DFT results

KRbZrCl4Br2 (space group I-4) was studied in r2SCAN meta-GGA, where its enthalpy of mixing ΔH_mix from the I4/m end members Rb2ZrCl4Br2 and K2ZrCl4Br2 equals 1.399 meV atom⁻¹.